oxygen-vacancy–sulfur complex near the interface of an amorphous Al2O3 film on amorphous InGaZnO4, in the amorphous Al2O3, 2.0 Å away from interface 1 by TASK (remark: one site in one model; a metastable level in HSE06; the same calculation in HSE06 missed its lab check) -> defect level (+2/+1) above EV of a-InGaZnO4 1.83 eV, defect level (+1/0) above EV of a-InGaZnO4 0.44 eV
H interstitial near the amorphous SiO2/amorphous InGaZnO4 interface, 4.1 Å deep in the amorphous SiO2 measured from interface #2, number of bonds: 1 to O for charge +1 e, 1 to Si for charge -1 e by DFT-r2SCAN (remark: one site in one model; one charge is only metastable; not converged with the cell's size; the same calculation in HSE06 missed its lab check) -> defect level (+1/-1) above EV of a-InGaZnO4 2.62 eV
V_O with 2 added H near the a-HfO2/a-InGaZnO4 interface, in the amorphous HfO2, 0.0 Å away from interface 1 by DFT-HSE06 (remark: one site in one model; one charge is only metastable; the glass itself may hold the carrier; the passivant doesn't stay bonded at the defect; the defect moves or rebonds away from this site; includes a wider rearrangement of the stack; this method missed its lab check) -> defect level (+3/+2) above EV of a-InGaZnO4 2.63 eV